DFT results

dysprosium iodate (Dy(IO3)3) (P21/c, monoclinic)
functional: r²SCAN
DOS effective mass md* of the conduction band: 2.3 m₀
effective density of states at the conduction band edge at 300 K: 8.9e+19 per cm³
energy separation to the next conduction band: 0.00 eV
mh: 5.7 m₀
hole density-of-states effective mass: 4.7 m₀
effective density of states in the valence band at 300 K: 2.5e+20 per cm³

NaGdSe2 (R-3m, rhombohedral)
functional: r2SCAN+rVV10
DOS effective mass md* of the conduction band: 1.0 m₀
effective density of states at the conduction band edge at 300 K: 2.6e+19 per cm³
gap to the next-higher conduction band in the same spin channel: 0.02 eV
mh: 1.0 m₀
hole density-of-states effective mass: 1.9 m₀
effective density of states in the valence band at 300 K: 6.4e+19 per cm³

Ag2AsHSe4 (P1, triclinic)
functional: r²SCAN
DOS effective mass md* of the conduction band: 0.38 m₀
effective density of states at the conduction band edge at 300 K: 5.8e+18 per cm³
energy separation to the next conduction band: 1.17 eV
mh: 1.3 m₀
hole density-of-states effective mass: 2.0 m₀
effective density of states in the valence band at 300 K: 6.9e+19 per cm³

CsAg5Te3 (P42/mnm)
functional: r2SCAN+rVV10
DOS effective mass md* of the conduction band: 0.24 m₀
effective density of states at the conduction band edge at 300 K: 3e+18 per cm³
energy separation to the next conduction band: 0.73 eV
mh: 0.50 m₀
hole density-of-states effective mass: 1.2 m₀
effective density of states in the valence band at 300 K: 3.2e+19 per cm³

Ba2AuP (R-3m, rhombohedral)
functional: r2SCAN+rVV10
DOS effective mass md* of the conduction band: 0.73 m₀
effective density of states at the conduction band edge at 300 K: 1.6e+19 per cm³
energy separation to the next conduction band: 0.93 eV
mh: 4.8 m₀
hole density-of-states effective mass: 17 m₀
effective density of states in the valence band at 300 K: 1.7e+21 per cm³

Cs6AuCl5 (C2/m, monoclinic)
functional: r2SCAN+rVV10
DOS effective mass md* of the conduction band: 1.4 m₀
effective density of states at the conduction band edge at 300 K: 4.1e+19 per cm³
energy separation to the next conduction band: 0.19 eV
mh: 10 m₀
hole density-of-states effective mass: 11 m₀
effective density of states in the valence band at 300 K: 9.1e+20 per cm³

Na6MgS4 (P63mc)
functional: r²SCAN
DOS effective mass md* of the conduction band: 0.31 m₀
effective density of states at the conduction band edge at 300 K: 4.4e+18 per cm³
energy separation to the next conduction band: 1.27 eV
mh: 1.7 m₀
hole density-of-states effective mass: 2.3 m₀
effective density of states in the valence band at 300 K: 8.7e+19 per cm³

K2GePoO6 (R3, rhombohedral)
functional: r²SCAN
DOS effective mass md* of the conduction band: 0.69 m₀
effective density of states at the conduction band edge at 300 K: 1.5e+19 per cm³
energy separation to the next conduction band: 4.07 eV
mh: 11 m₀
hole density-of-states effective mass: 27 m₀
effective density of states in the valence band at 300 K: 3.5e+21 per cm³